Simulation summary

With r2SCAN, we obtain for the (111) coherent twin boundary in AlSb [#216] (rotation-type twin) (remark: not checked against measurements) a fault energy per unit area of 13.2 mJ/m² and an unrelaxed fault energy of 13.7 mJ/m².